rigid-ion Morse (force field) run on titanium orthosilicate (I-4m2, No. 119) finished: bulk modulus K = 224 GPa
HISS run on BeZn4S5 (I-4m2, No. 119) finished: CBM effective mass = 0.25 m0
PBEsol run on YAlSn (P-6m2, No. 187), at the lattice parameters of LaAlSn finished: density of states within about 0.2 eV of the Fermi energy = 0.330 states/eV per atom, mean Fermi velocity ⟨v_F⟩ = 4.308 10⁵ m/s
r²SCAN run on InAl2AsSb2 (P3m1, No. 156) (remark: without LO-TO splitting) finished: highest-frequency Γ mode without LO–TO splitting = 331 cm-1
r2SCAN+SOC run on Lu6In3PN2 (C2/m) finished: density of states within about 0.4 eV of the Fermi energy = 0.356 states/eV per atom
r²SCAN run on Zr4FePd (P4/mmm, No. 123) finished: density of states within about 0.2 eV of the Fermi energy = 0.977 states/eV per atom, spin polarisation near the Fermi level = -27.59 %, maximum atom-resolved spin moment = 1.856 μB
optB88-vdW run on Ta2CrRh9 (P-3m1) finished: total magnetic moment per atom = 0.12 μB/atom
r²SCAN run on BaNaAuF6 (C2) finished: Na-site bond length averaged over the 4 nearest neighbours = 2.180 Å
DD-RSH-CAM+SOC run on LuLi2GaS4 (I-4, No. 82) finished: calculated band gap = 5.13 eV
revPBE0 run on CsRb2KH4 (Cmmm, No. 65) finished: calculated band gap = 4.48 eV
PBEsol run on BaPdSe2O6 (C2/c, No. 15) finished: ε_s = 8.6
PBEsol run on Ta2Nb4Mo3W3 (Cm, No. 8) finished: atomic volume = 16.4 Å3/atom
MACE-MPA-0 (machine-learned potential) run on ZrTeH2 (R3m, No. 160) finished: Hill shear modulus = 65.33 GPa, aggregate Young's modulus Y (VRH) = 157.2 GPa, elastic constant C11 = 178.2 GPa, elastic constant C12 = 66.38 GPa, elastic constant C13 = 26.78 GPa, elastic constant C33 = 199.6 GPa
r2SCAN+D3(BJ) run on La2S2BrI (Pmm2, No. 25) (remark: doubtful: it relaxed to a cell whose proportions differ from the given one's by over 8%) finished: formation energy per atom = -2.42 eV per atom
GFN1-xTB (tight binding) run on InGa5BP7 (R3m) (remark: without LO-TO splitting) finished: highest-frequency Γ mode without LO–TO splitting = 648 cm-1
r2SCAN+D3(BJ) run on KGaSnS4 (I-4, No. 82), under biaxial strain of +0.75% in the (001) plane finished: calculated E_g (direct) = 2.914 eV [observed: unstrained KGaSnS4 (cubic, Pa-3): band gap = 2.1 eV]